First-principles data

Within GGA-PBEsol, migration of the vanadium interstitial in tetragonal rutile SnO2 (path: the lowest for long-range travel along one line, charge +4) (remark: not checked against measurements) is found to have an activation barrier for hopping of 0.53 eV and a ΔV_m (> 0 if the migration barrier rises under compression) of 3.7 Å^3.
diffusion of the F interstitial or interstitialcy along the Σ5 (310)[001] symmetric tilt grain boundary in rock-salt TiN was studied in r²SCAN (remark: not checked against measurements), where its activation energy for migration along [001] equals 2.30 eV.
Within optB86b-vdW on r²SCAN geometries, Mo diffusing by the vacancy mechanism in HfB2 in #191 (substitutional on the Hf site, paired with V_Hf) (remark: not checked against measurements; a lower path may be missing; activation energies built on it missed their lab check) is found to have a migration barrier within the (001) plane of 6.62 eV and an energy of the highest solute–vacancy exchange transition state above the lowest-energy solute–vacancy pair of 6.62 eV.
Within r²SCAN, diffusion of the pair of substitutional P and a vacancy on Ni sites along the Σ5 (210)[001] symmetric tilt grain boundary in CsCl-type NiAl (remark: not checked against measurements; the defect's lowest form includes an antisite, and might come apart; a path might leave an antisite behind; a lower path may exist) is found to have an activation energy for migration along [001] of 1.07 eV, an activation energy for migration along [1-20] of 2.45 eV, an excess migration barrier over bulk for the easiest direction of -0.91 eV and a migration barrier in the easiest direction minus the bulk's, plus the segregation energy of -2.65 eV.
Within PBEsol on r²SCAN geometries, In diffusing by the vacancy mechanism in TaC in #225 (substitutional on the C site, paired with V_C) (remark: not checked against measurements; activation energies built on it missed their lab check) is found to have an activation energy for migration in three dimensions of 3.11 eV and an energy of the highest solute–vacancy exchange transition state above the lowest-energy solute–vacancy pair of 2.94 eV.
Migration of the Pd interstitial in Mo3Si in #223 was studied in RPBE on r²SCAN geometries (remark: not checked against measurements), where its activation energy for migration in three dimensions equals 1.35 eV and its dissolution energy of Pd at the rate-limiting saddle point (reference: bulk palladium) equals 6.92 eV.
Nb migration by the vacancy mechanism in ZrB2 in P6/mmm (on Zr's site, paired with a vacancy of Zr) was studied in r²SCAN (remark: not checked against measurements; activation energies built on it missed their lab check), where its migration barrier within the (001) plane equals 6.67 eV, its upper bound on the barrier to 3D long-range migration, E_m equals 8.36 eV and its energy of the highest solute–vacancy exchange transition state above the lowest-energy solute–vacancy pair equals 6.67 eV.
Migration of the Mg interstitial in Ni3Si in #221 was studied in optB86b-vdW on r²SCAN geometries (remark: not checked against measurements), where its activation energy for migration in three dimensions equals 1.65 eV and its dissolution energy of Mg at the rate-limiting saddle point (reference: bulk magnesium) equals 5.30 eV.
Within RPBE on r²SCAN geometries, Sb diffusing by the vacancy mechanism in Mo2C in #60 (replacing molybdenum, paired with a molybdenum vacancy, with a < c < b) (remark: not checked against measurements; activation energies built on it missed their lab check) is found to have an E_m along [100] of 4.05 eV, an upper-bound migration barrier for diffusion in the (010) plane of 4.14 eV, an upper bound on the barrier to 3D long-range migration, E_m of 4.17 eV and an energy of the highest solute–vacancy exchange transition state above the lowest-energy solute–vacancy pair of 3.81 eV.
Within HSE06, diffusion of the O self-interstitial along the Σ13 (510)[001] symmetric tilt grain boundary in rock-salt MgO (charge state 0) (remark: the same calculation in r2SCAN missed its lab check) is found to have an activation energy for migration along [1-50] of 3.10 eV.
Be diffusing by the vacancy mechanism in Ru2Al3 in #139 (substitutional on the Ru site, paired with V_Ru) was studied in optB86b-vdW on r²SCAN geometries (remark: not checked against measurements; activation energies built on it missed their lab check), where its migration barrier within the (001) plane equals 2.96 eV, its upper bound on the barrier to 3D long-range migration, E_m equals 5.24 eV and its energy of the highest solute–vacancy exchange transition state above the lowest-energy solute–vacancy pair equals 2.96 eV.
Within RPBE on r²SCAN geometries, Fe diffusing by the vacancy mechanism in CoSi2 in #225 (substitutional on the Co site, paired with V_Co) (remark: not checked against measurements; an upper bound; a lower path may be missing; activation energies built on it missed their lab check) is found to have an activation energy for migration in three dimensions of 2.09 eV and an energy of the highest solute–vacancy exchange transition state above the lowest-energy solute–vacancy pair of 1.78 eV.
Within HSE06, diffusion of the pair of substitutional Ge and a vacancy on Si sites along the Σ5 (001) twist grain boundary in diamond-cubic Si (charge state 0) (remark: not checked against measurements) is found to have an activation energy for migration along [310] of 2.33 eV, an excess migration barrier over bulk for the easiest direction of 1.72 eV and a migration barrier in the easiest direction minus the bulk's, plus the segregation energy of -0.86 eV.
Within optB86b-vdW on r²SCAN geometries, Y diffusing by the vacancy mechanism in V2AlC in #194 (substitutional on the Al site, paired with V_Al) (remark: not checked against measurements; an upper bound; activation energies built on it missed their lab check) is found to have a migration barrier within the (001) plane of 0.71 eV and an energy of the highest solute–vacancy exchange transition state above the lowest-energy solute–vacancy pair of 0.18 eV.
Na migration by the interstitial mechanism in Ti2CN in I41/amd (an ordered alloy) was studied in r²SCAN (remark: not checked against measurements), where its activation energy for migration in three dimensions equals 0.72 eV and its dissolution energy of Na at the rate-limiting saddle point (reference: bulk sodium) equals 10.44 eV.
Within r²SCAN, Bi diffusing by the vacancy mechanism in Al in #225 (substitutional on the Al site, paired with V_Al) (remark: not checked against measurements) is found to have an activation energy for migration in three dimensions of 0.83 eV, an energy of the highest solute–vacancy exchange transition state above the lowest-energy solute–vacancy pair of 0.26 eV and a binding energy of the solute–vacancy pair (positive values mean binding) of 0.53 eV.